alpha-NaOH: calculated and measured properties

### Density
| source | value | notes |
|---|---|---|
| PBE0 | 2.01 g/cm³ | calculated |
| rev-vdW-DF2 | 2.05 g/cm³ | calculated |
| HSE06+D3 | 2.24 g/cm³ | calculated |
| DFT (PBEsol) | 2.112 g/cm³ | calculated |
| DFT (PBE) | 1.97 g/cm³ | calculated |
| r2SCAN meta-GGA | 2.11 g/cm³ | calculated |
| r2SCAN+rVV10 | 2.17 g/cm³ | calculated |
| r2SCAN+D3 | 2.19 g/cm³ | calculated |
| lab | 2.03 g/cm³ | - |

### Cohesive energy
| source | value | notes |
|---|---|---|
| r2SCAN meta-GGA | 3.52 eV/atom | calculated |
| r2SCAN+rVV10 | 3.56 eV/atom | calculated |
| DFT (PBE) | 3.48 eV/atom | calculated |
| lab | 999.75 kJ/mol, or 3.4539 eV per atom | 298 K |

### Formation energy
| source | value | notes |
|---|---|---|
| r2SCAN+D4 | -1.479 eV/atom | calculated |
| PBE0 | -1.362 eV/atom | calculated |
| PBEsol+D3 | -1.478 eV/atom | calculated |
| r2SCAN+D3 | -1.473 eV/atom | calculated |
| rev-vdW-DF2 | -1.387 eV/atom | calculated |
| DFT (PBEsol) | -1.37 eV/atom | calculated |
| HSE06+D3 | -1.439 eV/atom | calculated |
| r2SCAN meta-GGA | -1.432 eV/atom | calculated |
| r2SCAN+rVV10 | -1.459 eV/atom | calculated |
| PBE+D3 | -1.452 eV/atom | calculated |
| DFT (PBE) | -1.318 eV/atom | calculated |
| SevenNet-0 (machine-learned potential) | -1.364 eV/atom | calculated |
| lab | -425.61 kJ/mol, or -1.4704 eV/atom | formation enthalpy, 298.15 K |
| lab | -427 kJ/mol, or -1.48 eV/atom | formation enthalpy, 298 K |
| lab | -426.6 kJ/mol, or -1.474 eV/atom | formation enthalpy, α, 298 K |